Pb substituting for Al (site 2 of 5) in YAl5N6 (P3m1) (1 in 15) was studied in DFT (r2SCAN), where its total magnetic moment per cell equals 1 μ_B and its largest local spin magnetic moment μ_spin equals 0.195 μ_B.

Within MS2, a Ta-on-Nb substitution in TiNbCo4 (F-43m, No. 216) (substitution level 1/4) (remark: doubtful) is found to have a total magnetic moment per cell of 17.14 μ_B and a largest local spin magnetic moment μ_spin of 1.040 μ_B.

A neutral vacant Si site (site 11 of 11) in GeSi11 (Cm, No. 8) (simulation box of 36 atoms) was studied in DFT (r2SCAN) (remark: doubtful), where its total magnetic moment per cell equals 0.499 μ_B and its largest local spin magnetic moment μ_spin equals 0.145 μ_B.

A Ge-on-P substitution (next to 1 Al and 3 In) in InAlPAs (R3m, No. 160) (substitution level 1/8) was studied in DFT-LDA (remark: doubtful: the moment doesn't fit the electron count, so bands are partly filled on this k-mesh), where its total magnetic moment per cell equals 0.514 μ_B and its largest local spin magnetic moment μ_spin equals 0.136 μ_B.